Simulation summary

| Compound | Case | Functional | Remark | Gallium-69 contact hyperfine constant [MHz] | Anisotropic part (A∥ − a_iso)/2 of the ⁶⁹Ga hyperfine interaction [MHz] |
|---|---|---|---|---|---|
| wurtzite gallium mononitride | Cr substituting for Ga (Cr_Ga), charge 0, spin 3/2, about C1 symmetry, nucleus: Ga with 4 N at 1.94 to 1.95 Å, 3.21 Å from the atom with the most spin | hybrid DFT (HSE06) | the isotropic part lacks core polarization | 29.8 | 1.46 |
| monoclinic gallia | vacancy–N complex (Vac_Ga–N_O), charge -1, spin 1/2, on the Ga site with 4 O at a mean 1.84 Å and the O site with 3 Ga at a mean 1.87 Å, about C1 symmetry, nucleus: Ga with 6 O at 1.93 to 2.05 Å, 2.9 Å from the atom with the most spin | r2SCAN on HSE06 geometries | this charge is never the stable one; the isotropic part lacks core polarization; in a test radical the isotropic part was over 25% off the all-electron value | 17.6 | 2.40 |